Relaxed structures from a DFT study of Si on Mo's site beside a vacancy of S in free-standing monolayer 2H-MoS2

They can include metastable forms and reference structures, such as a clean host or a free molecule. Learned potentials proposed many of the starting structures, and made any amorphous part.

A slab (Mo35S71Si, charge +1, net moment 3 μB), relaxed in HSE06:
107
Lattice="18.902 0 0 -9.451 16.3696 0 0 0 19" pbc="T T F"
S 3.196 1.803 7.936
S 6.323 1.821 7.947
S 9.451 1.816 7.945
S 12.579 1.821 7.946
S 15.705 1.802 7.935
S 7.882 4.547 7.948
S 11.019 4.547 7.948
S -1.61 4.599 7.919
S 1.61 4.599 7.92
S -3.165 7.313 7.942
S 3.164 7.312 7.942
S 6.306 7.276 7.949
S 9.451 7.268 7.949
S 12.596 7.277 7.948
S -4.726 10.007 7.947
S -1.574 10.01 7.949
S 1.574 10.009 7.948
S 4.726 10.007 7.947
S 7.871 9.982 7.949
S 11.031 9.982 7.949
S -6.301 12.708 7.941
S 0 12.733 7.949
S 6.3 12.708 7.941
S 9.451 12.67 7.938
S -4.695 15.441 7.945
S 4.694 15.441 7.945
S -1.568 15.457 7.947
S 1.568 15.457 7.947
S 4.741 4.567 7.957
S 14.161 4.568 7.956
S 0 7.275 7.968
S -3.149 12.727 7.951
S 3.149 12.726 7.951
S -7.856 15.472 7.962
S 7.856 15.472 7.962
Mo 9.451 -0.001 9.498
S -0.001 1.527 9.499
Mo 4.758 2.732 9.499
Mo 7.887 2.726 9.498
Mo 11.014 2.726 9.498
Mo 14.144 2.731 9.499
Mo 1.766 2.879 9.501
Mo 17.134 2.88 9.5
Mo 0 5.437 9.5
Mo -3.175 5.514 9.5
Mo 3.175 5.514 9.5
Mo 6.313 5.462 9.499
Mo 9.451 5.454 9.499
Mo 12.589 5.462 9.499
Mo -4.734 8.199 9.499
Mo -1.585 8.198 9.5
Mo 1.585 8.198 9.5
Mo 4.734 8.198 9.499
Mo 7.877 8.174 9.499
Mo 11.025 8.174 9.499
Mo -3.151 10.912 9.499
Mo 0 10.917 9.499
Mo 3.151 10.912 9.499
Mo 6.297 10.902 9.499
Mo 9.451 10.875 9.499
Mo 12.605 10.902 9.499
Mo -4.73 13.63 9.499
Mo -1.574 13.64 9.498
Mo 1.573 13.64 9.498
Mo 4.729 13.629 9.499
Mo 7.878 13.559 9.499
Mo 11.024 13.559 9.5
Si 9.451 15.683 9.499
Mo -6.226 16.361 9.5
Mo -3.136 16.367 9.498
Mo 3.135 16.367 9.498
Mo 6.226 16.36 9.499
S 7.883 4.546 11.049
S 11.019 4.546 11.049
S 4.742 4.567 11.042
S 14.16 4.567 11.042
S 0 7.275 11.032
S 9.451 7.267 11.05
S 12.596 7.276 11.05
S -1.574 10.01 11.05
S 1.574 10.01 11.05
S -3.149 12.727 11.046
S 0 12.733 11.048
S 3.148 12.727 11.046
S -7.857 15.472 11.037
S -1.568 15.457 11.049
S 1.568 15.457 11.049
S 7.856 15.472 11.037
S 3.197 1.803 11.064
S 6.324 1.821 11.05
S 9.451 1.815 11.05
S 12.578 1.821 11.05
S 15.704 1.802 11.064
S -1.61 4.599 11.081
S 1.611 4.599 11.08
S -3.165 7.313 11.057
S 3.165 7.313 11.057
S 6.306 7.276 11.05
S -4.726 10.007 11.052
S 4.726 10.007 11.052
S 7.871 9.982 11.05
S 11.031 9.982 11.05
S -6.3 12.708 11.058
S 6.3 12.708 11.057
S 9.451 12.67 11.061
S -4.694 15.441 11.053
S 4.693 15.441 11.052

A slab (Mo35S71Si, net moment 2 μB), relaxed in HSE06:
107
Lattice="18.902 0 0 -9.451 16.3696 0 0 0 19" pbc="T T F"
S 3.202 1.828 7.93
S 6.325 1.82 7.95
S 9.45 1.815 7.95
S 12.577 1.817 7.949
S 15.699 1.799 7.932
S -1.596 4.597 7.916
S 1.61 4.568 7.925
S -3.158 7.312 7.943
S 3.161 7.303 7.943
S -4.723 10.011 7.949
S 4.723 10.003 7.949
S -6.297 12.718 7.942
S 6.295 12.707 7.941
S 9.453 12.679 7.942
S 4.691 15.44 7.949
S -4.705 15.458 7.95
S -1.569 15.456 7.948
S 1.564 15.454 7.949
S 7.884 4.548 7.951
S 11.023 4.547 7.951
S 4.743 4.569 7.96
S 14.169 4.565 7.96
S 0.006 7.267 7.966
S 6.306 7.278 7.95
S 9.454 7.271 7.952
S 12.601 7.278 7.951
S -1.572 10.008 7.951
S 1.573 10.006 7.95
S 7.871 9.986 7.95
S 11.033 9.988 7.951
S -3.151 12.733 7.954
S -0.002 12.731 7.951
S 3.146 12.725 7.952
S -7.869 15.489 7.969
S 7.847 15.472 7.965
Mo 3.213 0.035 9.5
S -0.004 1.503 9.499
Mo 4.763 2.736 9.5
Mo 7.887 2.729 9.5
Mo 11.015 2.727 9.5
Mo 14.142 2.727 9.5
Mo 1.749 2.828 9.5
Mo 17.129 2.877 9.5
Mo 0.012 5.433 9.5
Mo -3.164 5.516 9.5
Mo 3.167 5.506 9.5
Mo 6.317 5.465 9.5
Mo 9.454 5.456 9.5
Mo 12.593 5.462 9.5
Mo -4.729 8.2 9.5
Mo -1.579 8.195 9.5
Mo 1.586 8.194 9.5
Mo 4.731 8.194 9.5
Mo 7.878 8.178 9.5
Mo 11.029 8.178 9.5
Mo -6.294 10.909 9.5
Mo -3.148 10.915 9.5
Mo 0 10.915 9.5
Mo 3.148 10.91 9.5
Mo 6.294 10.901 9.5
Mo 9.451 10.881 9.5
Mo -4.731 13.639 9.5
Mo -1.573 13.642 9.5
Mo 1.571 13.638 9.5
Mo 4.724 13.627 9.5
Mo 7.87 13.561 9.5
Mo 11.031 13.567 9.5
Si 9.448 15.685 9.5
Mo -3.133 16.364 9.5
Mo -0.002 16.365 9.5
Mo 3.129 16.362 9.5
Mo 6.227 16.366 9.5
S 7.884 4.548 11.049
S 11.023 4.547 11.049
S 4.743 4.569 11.04
S 14.169 4.565 11.04
S 0.006 7.267 11.035
S 6.306 7.278 11.05
S 9.454 7.271 11.049
S 12.601 7.278 11.049
S -1.572 10.008 11.05
S 7.871 9.986 11.05
S 11.033 9.988 11.049
S -3.151 12.733 11.046
S -0.002 12.731 11.049
S 3.146 12.725 11.048
S -7.869 15.489 11.031
S -4.705 15.458 11.05
S 7.847 15.472 11.035
S 3.202 1.828 11.069
S 6.325 1.82 11.05
S 9.45 1.815 11.05
S 12.577 1.817 11.05
S 15.699 1.799 11.067
S -1.596 4.597 11.084
S 1.61 4.568 11.075
S -3.158 7.312 11.057
S 3.161 7.303 11.057
S -4.723 10.011 11.051
S 1.573 10.006 11.05
S 4.723 10.003 11.051
S -6.297 12.718 11.059
S 6.295 12.708 11.059
S 9.453 12.679 11.058
S 4.691 15.44 11.051
S -1.569 15.456 11.052
S 1.564 15.454 11.051

A slab (Mo35S71Si, charge -1, net moment 1 μB), relaxed in r2SCAN+rVV10:
107
Lattice="19.0338 0 0 -9.5169 16.4837 0 0 0 19" pbc="T T F"
S 3.246 1.834 7.908
S 6.379 1.826 7.938
S 9.516 1.825 7.939
S 12.654 1.826 7.938
S 15.786 1.834 7.908
S -1.616 4.582 7.919
S 1.616 4.581 7.92
S 7.937 4.582 7.94
S 11.096 4.582 7.94
S -3.179 7.348 7.932
S 3.178 7.348 7.932
S 6.347 7.333 7.94
S 9.517 7.33 7.941
S 12.686 7.333 7.94
S -4.755 10.077 7.939
S -1.582 10.066 7.939
S 1.582 10.066 7.939
S 4.755 10.077 7.939
S 7.925 10.07 7.939
S 11.108 10.07 7.94
S -6.335 12.813 7.929
S -3.167 12.814 7.941
S 0 12.811 7.94
S 3.167 12.813 7.942
S 6.335 12.813 7.929
S 9.517 12.794 7.936
S -4.727 15.561 7.94
S -1.575 15.556 7.936
S 1.574 15.556 7.936
S 4.727 15.561 7.94
S 4.773 4.596 7.955
S 14.26 4.596 7.955
S 0 7.296 7.958
S -7.915 15.611 7.961
S 7.916 15.612 7.961
Mo 3.255 0.043 9.499
Mo 15.779 0.043 9.499
S -0.002 1.539 9.488
Mo 4.81 2.744 9.499
Mo 7.945 2.747 9.497
Mo 11.088 2.747 9.497
Mo 14.222 2.743 9.499
Mo 1.812 2.825 9.502
Mo 17.22 2.826 9.502
Mo 0 5.447 9.5
Mo -3.182 5.542 9.499
Mo 3.181 5.542 9.499
Mo 6.359 5.506 9.497
Mo 9.517 5.499 9.496
Mo 12.674 5.506 9.497
Mo -1.593 8.24 9.498
Mo 1.592 8.24 9.498
Mo 7.929 8.245 9.496
Mo 11.104 8.245 9.496
Mo -4.76 8.253 9.497
Mo 4.759 8.253 9.497
Mo -6.337 10.991 9.496
Mo -3.167 10.984 9.496
Mo 0 10.982 9.496
Mo 3.166 10.984 9.496
Mo 6.337 10.991 9.496
Mo 9.516 10.974 9.495
Mo -4.754 13.728 9.496
Mo -1.581 13.729 9.496
Mo 1.58 13.729 9.496
Mo 4.754 13.728 9.496
Mo 7.911 13.685 9.495
Mo 11.123 13.684 9.495
Si 9.518 15.824 9.49
Mo -3.143 16.472 9.497
Mo 0 16.473 9.496
Mo 3.142 16.472 9.497
S 4.775 4.597 11.042
S 14.258 4.597 11.042
S 0 7.298 11.038
S -7.921 15.612 11.029
S 7.922 15.612 11.028
S 3.248 1.831 11.091
S 6.381 1.825 11.057
S 9.516 1.824 11.054
S 12.652 1.825 11.057
S 15.784 1.831 11.092
S -1.618 4.584 11.081
S 1.617 4.583 11.08
S 7.938 4.582 11.053
S 11.096 4.582 11.053
S 6.348 7.334 11.053
S 9.517 7.331 11.05
S 12.685 7.334 11.053
S -3.179 7.35 11.063
S 3.179 7.35 11.063
S -4.756 10.078 11.053
S -1.582 10.068 11.054
S 1.582 10.067 11.054
S 4.755 10.078 11.054
S 7.926 10.071 11.052
S 11.107 10.071 11.052
S -6.337 12.813 11.063
S -3.167 12.813 11.051
S 0 12.811 11.053
S 3.166 12.813 11.051
S 6.336 12.813 11.063
S 9.517 12.795 11.054
S -4.727 15.559 11.055
S -1.574 15.555 11.057
S 1.573 15.555 11.057
S 4.726 15.559 11.055

A slab (Mo35S71Si, charge -1, net moment 1 μB), relaxed in r2SCAN+rVV10:
107
Lattice="19.0338 0 0 -9.5169 16.4837 0 0 0 19" pbc="T T F"
S 9.516 12.765 7.941
S -7.852 15.529 7.857
S 7.851 15.53 7.858
S -4.706 15.558 7.945
S 4.706 15.558 7.947
S 6.36 1.842 7.994
S 9.517 1.836 8.006
S 12.673 1.842 7.996
S 3.197 1.886 7.955
S 15.836 1.884 7.956
S -1.596 4.574 7.998
S 1.596 4.573 7.998
S 4.761 4.605 8.021
S 7.931 4.587 8.019
S 11.102 4.587 8.019
S 14.273 4.604 8.022
S -3.17 7.329 8.019
S 0 7.316 8.026
S 3.169 7.328 8.019
S 6.341 7.326 8.02
S 9.517 7.323 8.02
S 12.692 7.326 8.02
S -4.749 10.06 8.007
S -1.582 10.063 8.011
S 1.582 10.063 8.011
S 4.748 10.06 8.007
S 7.921 10.052 7.999
S 11.112 10.052 7.999
S -6.321 12.784 7.954
S -3.159 12.806 7.991
S 0 12.809 7.999
S 3.159 12.806 7.992
S 6.32 12.784 7.955
S -1.571 15.561 7.988
S 1.57 15.561 7.989
S 0 1.57 8.465
Si 9.517 15.947 9.265
Mo 3.241 0.042 9.462
Mo 15.792 0.041 9.465
Mo 1.65 2.797 9.549
Mo 4.772 2.757 9.548
Mo 14.262 2.756 9.55
Mo 17.383 2.798 9.55
Mo -6.336 10.989 9.549
Mo 6.336 10.988 9.55
Mo 9.516 10.976 9.538
Mo -4.759 13.735 9.523
Mo -1.583 13.734 9.55
Mo 4.758 13.734 9.524
Mo 7.918 13.689 9.479
Mo 11.115 13.689 9.478
Mo -3.158 16.474 9.535
Mo 3.157 16.474 9.537
Mo 7.934 2.747 9.563
Mo 11.099 2.747 9.564
Mo -3.164 5.509 9.582
Mo 0 5.471 9.571
Mo 3.164 5.509 9.581
Mo 6.347 5.501 9.577
Mo 9.517 5.496 9.576
Mo 12.687 5.501 9.577
Mo -4.755 8.243 9.575
Mo -1.587 8.241 9.575
Mo 1.587 8.241 9.575
Mo 4.754 8.243 9.575
Mo 7.928 8.241 9.571
Mo 11.105 8.241 9.571
Mo -3.168 10.986 9.56
Mo 0 10.986 9.565
Mo 3.168 10.986 9.561
Mo 1.582 13.734 9.55
Mo 0 16.479 9.554
S -8.007 15.695 10.896
S 8.008 15.695 10.898
S 3.164 1.819 11.078
S 6.346 1.82 11.104
S 9.516 1.824 11.116
S 12.687 1.82 11.106
S 15.869 1.818 11.08
S -1.572 4.561 11.143
S 1.572 4.56 11.143
S 4.76 4.576 11.122
S 7.931 4.574 11.128
S 11.102 4.574 11.129
S 14.274 4.576 11.122
S -3.17 7.333 11.137
S 0 7.313 11.123
S 3.17 7.332 11.137
S 6.344 7.332 11.132
S 9.517 7.331 11.129
S 12.689 7.332 11.132
S -4.759 10.085 11.119
S -1.586 10.078 11.124
S 1.585 10.077 11.124
S 4.758 10.085 11.12
S 7.93 10.085 11.109
S 11.104 10.086 11.109
S -6.36 12.845 11.082
S -3.183 12.83 11.098
S -0.001 12.823 11.111
S 3.181 12.83 11.099
S 6.359 12.845 11.083
S 9.517 12.834 11.06
S -4.771 15.575 11.067
S -1.589 15.564 11.105
S 1.587 15.564 11.106
S 4.77 15.575 11.068

A slab (Mo35S71Si, charge -1, net moment 3 μB), relaxed in r2SCAN+rVV10:
107
Lattice="19.0338 0 0 -9.5169 16.4837 0 0 0 19" pbc="T T F"
S 3.231 1.855 7.94
S 15.804 1.853 7.94
S 9.517 12.759 7.946
S -7.86 15.533 7.872
S 7.857 15.531 7.872
S 6.374 1.834 7.991
S 9.517 1.83 8.005
S 12.66 1.834 7.99
S -1.587 4.636 7.957
S 1.586 4.634 7.958
S 4.765 4.6 8.01
S 7.934 4.582 8.015
S 11.099 4.582 8.015
S 14.268 4.6 8.009
S 0 7.335 8.023
S 6.344 7.327 8.016
S 9.516 7.321 8.018
S 12.689 7.327 8.016
S -3.176 7.352 8.007
S 3.175 7.352 8.007
S -4.753 10.07 8.007
S -1.583 10.075 8.011
S 1.582 10.075 8.011
S 4.752 10.069 8.007
S 7.922 10.052 8.003
S 11.11 10.052 8.003
S -6.329 12.787 7.964
S -3.159 12.807 7.995
S 0 12.813 8.003
S 3.158 12.807 7.995
S 6.328 12.786 7.963
S -4.702 15.547 7.951
S 4.7 15.546 7.951
S -1.569 15.559 7.993
S 1.569 15.559 7.993
S 0 1.586 8.555
Si 9.515 15.97 9.287
Mo 3.245 0.011 9.474
Mo 15.787 0.009 9.474
Mo 4.784 2.742 9.54
Mo 14.25 2.742 9.539
Mo 1.726 2.847 9.504
Mo 17.308 2.849 9.503
Mo 9.516 10.972 9.545
Mo -4.758 13.731 9.53
Mo 4.756 13.731 9.529
Mo 7.932 13.685 9.489
Mo 11.1 13.686 9.489
Mo -3.154 16.474 9.539
Mo 3.154 16.475 9.539
Mo 7.937 2.743 9.563
Mo 11.096 2.743 9.563
Mo -3.17 5.528 9.556
Mo 0 5.489 9.561
Mo 3.168 5.528 9.556
Mo 6.348 5.498 9.569
Mo 9.516 5.493 9.573
Mo 12.685 5.498 9.568
Mo 7.929 8.238 9.57
Mo 11.104 8.238 9.57
Mo -4.759 8.251 9.571
Mo -1.591 8.254 9.571
Mo 1.59 8.254 9.571
Mo 4.758 8.25 9.571
Mo -6.34 10.989 9.554
Mo -3.17 10.99 9.563
Mo -0.001 10.992 9.568
Mo 3.169 10.99 9.563
Mo 6.339 10.988 9.554
Mo -1.583 13.735 9.555
Mo 1.582 13.734 9.555
Mo 0 16.478 9.558
S -8.002 15.695 10.917
S 7.998 15.691 10.918
S 3.168 1.803 11.082
S 6.349 1.82 11.107
S 9.517 1.823 11.119
S 12.685 1.82 11.107
S 15.867 1.803 11.081
S -1.588 4.571 11.126
S 1.588 4.571 11.126
S 4.752 4.575 11.103
S 7.929 4.573 11.124
S 11.104 4.573 11.124
S 14.28 4.575 11.103
S -3.174 7.338 11.128
S 0 7.324 11.116
S 3.173 7.338 11.128
S 6.343 7.327 11.127
S 9.516 7.325 11.128
S 12.69 7.326 11.127
S -4.761 10.086 11.122
S -1.587 10.082 11.127
S 1.586 10.082 11.127
S 4.76 10.085 11.122
S 7.929 10.078 11.113
S 11.104 10.078 11.113
S -6.364 12.844 11.088
S -3.181 12.829 11.105
S 0 12.826 11.118
S 3.18 12.828 11.105
S 6.363 12.843 11.088
S 9.516 12.824 11.074
S -4.761 15.564 11.075
S -1.587 15.564 11.111
S 1.586 15.564 11.111
S 4.759 15.564 11.075

A slab (Mo35S71Si, charge -1, net moment 1 μB), relaxed in HSE06:
107
Lattice="18.902 0 0 -9.451 16.3696 0 0 0 19" pbc="T T F"
S 3.232 1.821 7.915
S 6.339 1.813 7.943
S 9.451 1.812 7.945
S 12.564 1.813 7.945
S 15.67 1.821 7.917
S -1.61 4.554 7.928
S 1.609 4.554 7.927
S 7.883 4.552 7.946
S 11.019 4.552 7.947
S -3.156 7.3 7.94
S 3.156 7.3 7.94
S 6.304 7.284 7.947
S 9.451 7.281 7.949
S 12.598 7.284 7.948
S -4.722 10.008 7.947
S -1.571 9.996 7.948
S 1.571 9.996 7.948
S 4.722 10.008 7.947
S 7.871 10.001 7.948
S 11.031 10.001 7.948
S -6.291 12.723 7.937
S -3.145 12.724 7.949
S 0 12.721 7.947
S 3.145 12.725 7.95
S 6.291 12.723 7.938
S 9.451 12.705 7.948
S -1.563 15.447 7.942
S 1.563 15.447 7.942
S -4.694 15.454 7.947
S 4.693 15.454 7.949
S 4.742 4.567 7.962
S 14.16 4.566 7.963
S 0 7.242 7.969
S -7.861 15.503 7.975
S 7.86 15.503 7.976
Mo 3.236 0.045 9.499
Mo 15.666 0.045 9.5
S 0 1.53 9.513
Mo 4.783 2.726 9.497
Mo 7.892 2.729 9.494
Mo 11.01 2.729 9.495
Mo 14.119 2.726 9.499
Mo 1.805 2.807 9.501
Mo 17.096 2.808 9.503
Mo 0 5.406 9.501
Mo -3.161 5.507 9.5
Mo 3.161 5.506 9.498
Mo 6.317 5.47 9.496
Mo 9.451 5.462 9.495
Mo 12.585 5.47 9.497
Mo -4.727 8.196 9.497
Mo -1.582 8.183 9.498
Mo 1.582 8.183 9.498
Mo 4.727 8.196 9.497
Mo 7.875 8.189 9.496
Mo 11.027 8.189 9.496
Mo -6.292 10.914 9.496
Mo -3.144 10.908 9.496
Mo 0 10.905 9.496
Mo 3.144 10.908 9.496
Mo 6.292 10.914 9.497
Mo 9.451 10.897 9.497
Mo -4.721 13.632 9.496
Mo -1.569 13.634 9.495
Mo 1.569 13.634 9.495
Mo 4.721 13.632 9.497
Mo 7.854 13.584 9.499
Mo 11.048 13.584 9.498
Si 9.451 15.713 9.502
Mo -3.118 16.358 9.495
Mo 0 16.358 9.494
Mo 3.118 16.358 9.496
S 6.341 1.812 11.047
S 9.451 1.812 11.044
S 12.56 1.812 11.049
S 4.744 4.567 11.032
S 7.884 4.551 11.043
S 11.018 4.551 11.044
S 14.158 4.567 11.033
S 0 7.245 11.03
S 6.305 7.284 11.044
S 9.451 7.28 11.042
S 12.597 7.284 11.045
S -4.722 10.008 11.046
S -1.571 9.998 11.046
S 1.571 9.997 11.046
S 4.722 10.008 11.046
S 7.871 10 11.044
S 11.031 10 11.044
S -3.144 12.725 11.042
S 0 12.722 11.044
S 3.144 12.725 11.043
S 9.451 12.703 11.048
S -1.562 15.447 11.048
S 1.561 15.447 11.048
S -7.858 15.5 11.026
S -4.69 15.453 11.046
S 4.69 15.452 11.047
S 7.858 15.5 11.027
S 3.236 1.821 11.083
S 15.665 1.82 11.085
S -1.611 4.557 11.075
S 1.612 4.556 11.073
S -3.158 7.302 11.056
S 3.158 7.301 11.056
S -6.289 12.722 11.056
S 6.289 12.722 11.057

A slab (Mo35S71Si, charge -1, net moment 1 μB), relaxed in HSE06:
107
Lattice="18.902 0 0 -9.451 16.3696 0 0 0 19" pbc="T T F"
S -7.793 15.419 7.866
S 7.794 15.419 7.867
S 6.318 1.83 8.003
S 9.451 1.824 8.014
S 12.583 1.829 8.003
S 3.178 1.877 7.966
S 15.722 1.876 7.964
S -1.587 4.544 8.003
S 1.589 4.539 8.008
S 4.73 4.575 8.029
S 7.877 4.557 8.027
S 11.025 4.556 8.027
S 14.172 4.574 8.028
S -3.148 7.279 8.027
S 0.001 7.264 8.034
S 3.148 7.277 8.029
S 6.298 7.277 8.029
S 9.451 7.274 8.029
S 12.604 7.277 8.029
S -4.715 9.991 8.016
S -1.571 9.994 8.02
S 1.571 9.993 8.021
S 4.715 9.99 8.017
S 7.866 9.984 8.01
S 11.035 9.984 8.009
S -6.276 12.695 7.965
S -3.138 12.718 8.001
S 0 12.72 8.008
S 3.137 12.717 8.002
S 6.276 12.695 7.965
S 9.451 12.677 7.955
S -4.672 15.451 7.955
S -1.559 15.454 7.997
S 1.559 15.453 7.998
S 4.672 15.45 7.955
S -0.002 1.57 8.433
Si 9.452 15.86 9.258
Mo 3.221 0.046 9.463
Mo 15.681 0.045 9.464
Mo 4.742 2.741 9.55
Mo 14.16 2.74 9.548
Mo 1.638 2.773 9.549
Mo 17.259 2.778 9.546
Mo 9.451 10.9 9.541
Mo -4.726 13.64 9.524
Mo 4.726 13.64 9.525
Mo 7.863 13.591 9.482
Mo 11.039 13.591 9.481
Mo -3.134 16.361 9.536
Mo 3.133 16.361 9.536
Mo 7.88 2.73 9.563
Mo 11.022 2.73 9.563
Mo 0 5.43 9.57
Mo -3.143 5.471 9.58
Mo 3.143 5.47 9.583
Mo 6.304 5.465 9.578
Mo 9.451 5.459 9.576
Mo 12.598 5.465 9.577
Mo -4.722 8.187 9.576
Mo -1.576 8.184 9.575
Mo 1.576 8.183 9.576
Mo 4.722 8.186 9.577
Mo 7.873 8.185 9.573
Mo 11.029 8.185 9.572
Mo -6.291 10.912 9.551
Mo -3.146 10.91 9.561
Mo 0 10.91 9.566
Mo 3.146 10.909 9.562
Mo 6.291 10.912 9.552
Mo -1.571 13.639 9.551
Mo 1.571 13.639 9.551
Mo 0 16.365 9.554
S -7.954 15.589 10.886
S 7.956 15.589 10.886
S 3.15 1.807 11.071
S 6.305 1.808 11.097
S 9.451 1.812 11.108
S 12.597 1.808 11.097
S 15.752 1.806 11.071
S -1.563 4.529 11.134
S 1.561 4.528 11.134
S 4.729 4.547 11.115
S 7.877 4.543 11.121
S 11.026 4.543 11.12
S 14.174 4.547 11.113
S -3.148 7.282 11.129
S 0 7.259 11.114
S 3.148 7.281 11.13
S 6.301 7.282 11.125
S 9.451 7.28 11.122
S 12.602 7.282 11.125
S -4.725 10.015 11.113
S -1.575 10.007 11.116
S 1.574 10.007 11.117
S 4.725 10.015 11.113
S 7.875 10.016 11.103
S 11.028 10.016 11.103
S -3.16 12.742 11.091
S 0 12.735 11.104
S 3.16 12.742 11.091
S 9.451 12.745 11.053
S -6.314 12.755 11.077
S 6.314 12.755 11.078
S -4.737 15.47 11.059
S -1.577 15.457 11.098
S 1.576 15.456 11.098
S 4.737 15.469 11.06

A slab (Mo35S71Si, charge -2, net moment 2 μB), relaxed in r2SCAN+rVV10:
107
Lattice="19.0338 0 0 -9.5169 16.4837 0 0 0 19" pbc="T T F"
S 3.241 1.864 7.926
S 15.793 1.863 7.929
S -7.862 15.541 7.875
S 7.86 15.542 7.877
S -4.7 15.55 7.946
S 4.7 15.551 7.948
S 6.378 1.829 7.985
S 9.517 1.828 7.999
S 12.656 1.829 7.987
S -1.587 4.612 7.967
S 1.586 4.613 7.965
S 4.764 4.601 8.007
S 7.934 4.584 8.007
S 11.1 4.583 8.008
S 14.27 4.6 8.009
S -3.172 7.344 8.002
S -0.001 7.32 8.021
S 3.171 7.345 8.001
S 6.343 7.331 8.009
S 9.517 7.327 8.012
S 12.691 7.33 8.01
S -4.751 10.069 8.002
S -1.581 10.068 8.005
S 1.58 10.068 8.005
S 4.75 10.07 8.002
S 7.923 10.062 7.997
S 11.11 10.062 7.997
S -6.323 12.793 7.957
S -3.157 12.805 7.989
S 0 12.808 7.996
S 3.156 12.805 7.989
S 6.322 12.793 7.958
S 9.516 12.782 7.953
S -1.567 15.554 7.985
S 1.567 15.554 7.986
S -0.001 1.599 8.527
Si 9.517 15.995 9.29
Mo 3.255 0.037 9.469
Mo 15.778 0.037 9.471
Mo 4.79 2.74 9.534
Mo 14.243 2.74 9.537
Mo 1.744 2.807 9.51
Mo 17.29 2.807 9.513
Mo -6.336 10.994 9.548
Mo 6.335 10.994 9.548
Mo 9.516 10.983 9.539
Mo -4.752 13.73 9.524
Mo -1.58 13.73 9.548
Mo 1.579 13.73 9.549
Mo 4.751 13.73 9.525
Mo 7.912 13.697 9.489
Mo 11.121 13.697 9.489
Mo -3.147 16.468 9.533
Mo 3.146 16.468 9.535
Mo 7.939 2.744 9.555
Mo 11.094 2.744 9.556
Mo -3.165 5.524 9.555
Mo 0 5.477 9.562
Mo 3.164 5.524 9.553
Mo 6.349 5.501 9.561
Mo 9.517 5.496 9.565
Mo 12.684 5.501 9.563
Mo -4.756 8.249 9.565
Mo -1.589 8.248 9.567
Mo 1.589 8.248 9.566
Mo 4.755 8.249 9.564
Mo 7.928 8.245 9.562
Mo 11.105 8.245 9.563
Mo -3.166 10.987 9.557
Mo 0 10.987 9.562
Mo 3.165 10.987 9.557
Mo 0 16.473 9.551
S -8.001 15.7 10.906
S 8.002 15.7 10.907
S 3.191 1.805 11.088
S 6.357 1.816 11.099
S 9.516 1.821 11.111
S 12.675 1.816 11.101
S 15.842 1.804 11.091
S -1.591 4.556 11.12
S 1.591 4.555 11.118
S 4.756 4.575 11.096
S 7.93 4.575 11.116
S 11.102 4.575 11.117
S 14.277 4.576 11.098
S -3.172 7.335 11.125
S 0 7.315 11.112
S 3.171 7.334 11.123
S 6.343 7.33 11.119
S 9.516 7.331 11.118
S 12.69 7.33 11.12
S -4.759 10.085 11.114
S -1.585 10.077 11.121
S 1.585 10.077 11.12
S 4.758 10.085 11.114
S 7.929 10.086 11.105
S 11.104 10.087 11.105
S -6.353 12.846 11.087
S -3.177 12.826 11.099
S -0.001 12.82 11.111
S 3.176 12.826 11.099
S 6.353 12.845 11.087
S 9.516 12.839 11.064
S -4.758 15.567 11.068
S -1.584 15.559 11.105
S 1.583 15.559 11.106
S 4.757 15.566 11.07

A slab (Mo35S71Si, charge -2), relaxed in r2SCAN+rVV10:
107
Lattice="19.0338 0 0 -9.5169 16.4837 0 0 0 19" pbc="T T F"
S -7.839 15.517 7.848
S 7.84 15.518 7.848
S 9.516 12.765 7.945
S 6.355 1.838 8.007
S 9.517 1.835 8.023
S 12.679 1.838 8.008
S 3.169 1.888 7.96
S 15.865 1.887 7.961
S -1.584 4.581 8.004
S 1.584 4.581 8.004
S 4.752 4.601 8.03
S 7.928 4.583 8.035
S 11.105 4.583 8.035
S 14.281 4.601 8.03
S -3.166 7.329 8.03
S -0.001 7.337 8.029
S 3.165 7.329 8.03
S 6.337 7.323 8.035
S 9.516 7.319 8.035
S 12.695 7.323 8.035
S 7.92 10.049 8.012
S 11.113 10.05 8.012
S -4.746 10.06 8.02
S -1.583 10.072 8.024
S 1.581 10.071 8.024
S 4.745 10.06 8.02
S -6.316 12.781 7.962
S -3.157 12.807 8.005
S 0 12.813 8.014
S 3.156 12.807 8.005
S 6.315 12.781 7.962
S -4.702 15.556 7.951
S -1.57 15.562 8.004
S 1.569 15.562 8.004
S 4.702 15.556 7.952
S 0 1.586 8.339
Si 9.518 16.004 9.224
Mo 3.24 0.034 9.463
Mo 15.794 0.033 9.464
Mo -1.592 2.807 9.55
Mo 1.592 2.807 9.55
Mo 4.755 2.753 9.548
Mo 14.279 2.752 9.549
Mo 9.516 10.977 9.546
Mo -4.757 13.736 9.533
Mo 4.756 13.735 9.533
Mo 7.917 13.69 9.478
Mo 11.116 13.691 9.478
Mo -3.16 16.472 9.547
Mo 3.159 16.471 9.548
Mo 7.928 2.743 9.577
Mo 11.105 2.743 9.578
Mo -3.155 5.504 9.587
Mo 0 5.494 9.571
Mo 3.155 5.504 9.587
Mo 6.339 5.496 9.589
Mo 9.517 5.491 9.591
Mo 12.694 5.496 9.589
Mo -4.751 8.243 9.587
Mo -1.586 8.25 9.586
Mo 1.585 8.25 9.586
Mo 4.75 8.243 9.587
Mo 7.926 8.239 9.584
Mo 11.106 8.239 9.584
Mo -6.334 10.988 9.56
Mo -3.168 10.989 9.574
Mo -0.001 10.991 9.579
Mo 3.167 10.989 9.574
Mo 6.333 10.987 9.56
Mo -1.582 13.736 9.565
Mo 1.581 13.736 9.565
Mo 0 16.478 9.569
S -8.021 15.706 10.873
S 8.023 15.706 10.872
S 3.116 1.824 11.07
S 6.328 1.819 11.113
S 9.517 1.824 11.13
S 12.705 1.819 11.113
S 15.918 1.823 11.07
S 4.746 4.566 11.13
S 7.925 4.57 11.141
S 11.108 4.57 11.141
S 14.288 4.566 11.13
S -3.164 7.327 11.146
S -0.001 7.325 11.132
S 3.163 7.327 11.146
S 6.339 7.328 11.144
S 9.516 7.328 11.141
S 12.694 7.328 11.144
S -4.758 10.085 11.132
S -1.587 10.082 11.137
S 1.586 10.082 11.137
S 4.757 10.085 11.132
S 7.93 10.087 11.118
S 11.103 10.087 11.118
S -6.363 12.849 11.088
S -3.184 12.833 11.112
S -0.001 12.826 11.127
S 3.183 12.833 11.112
S 6.362 12.849 11.089
S 9.516 12.843 11.062
S -4.778 15.576 11.076
S -1.591 15.566 11.12
S 1.59 15.566 11.12
S 4.778 15.576 11.076
S -1.543 4.561 11.152
S 1.543 4.561 11.152
